Calculated properties

YAsO₃ (R3m) by HSE → computed E_gap 5.6 eV
Cd₃Zn₂Se₂Te₃ (R3m), (0001) plane strained biaxially by +0.75% by LMBJ → computed E_gap 1.5 eV